Zr₂Fe₈SiGe₃ (space group Amm2, No. 38), ferromagnetic order
functional: HISS
density of electronic states g(E) within roughly 0.4 eV on either side of the Fermi level: 0.242 states/eV per atom
spin polarization near the Fermi level: -36.66 %
largest atomic spin magnetic moment: 3.186 Bohr magnetons

Dy₃Ag₃Si₂Ge (space group P6̄2m, No. 189)
functional: PET-OMat-S (machine-learned potential)
elastic tensor component C44: 63.86 GPa
Poisson's ratio from the Hill-averaged bulk and shear moduli: 0.264
longitudinal sound speed in the polycrystalline material: 4.194 km s⁻¹
transverse acoustic velocity v_T in polycrystalline form: 2.374 km s⁻¹
θ_D^el: 287.7 K

Ba₃Ga₂Ge₂ (space group Immm, No. 71)
functional: DFT (LDA)
enthalpy of formation: -0.63 eV/atom

W₂Mo₅ (space group I4/mmm, No. 139)
functional: DFT-PBEsol
remark: without LO-TO splitting
maximum zone-center phonon frequency (no LO-TO splitting): 256 1/cm

RbPbP (space group P6₃mc, No. 186)
functional: DFT-PBEsol
elastic tensor component C13: 14.27 GPa
elastic tensor component C33: 34.96 GPa
elastic tensor component C44: 13.80 GPa
Poisson's ratio from the Hill-averaged bulk and shear moduli: 0.252
longitudinal sound speed in the polycrystalline material: 2.822 km s⁻¹
transverse acoustic velocity v_T in polycrystalline form: 1.624 km s⁻¹

YIn3AlN5 (space group R3m)
functional: DFT-HSE06
computed energy band gap: 1.32 eV

MnPd₃Ni₄ (space group I4/mmm, No. 139)
functional: DFT-r2SCAN
transverse acoustic velocity v_T in polycrystalline form: 2.853 km s⁻¹
θ_D^el: 406.8 K

Ca₂RuPtO₆ (space group C2/m, No. 12)
functional: r2SCAN+rVV10
remark: doubtful: it includes the strain energy of another functional's geometry
enthalpy of formation: -2.01 eV/atom